DFT results

zinc gallium oxide Zn₂Ga₂O₅ [P6₃/mmc]
functional: r²SCAN
calculated direct gap E_g^dir: 1.70 eV